{"formula": "triclinic NbO₃Rb", "sg": "P-1", "xc": "DFT-HSE06", "calculated smallest direct band-gap energy Eg,dir [eV]": 5.07}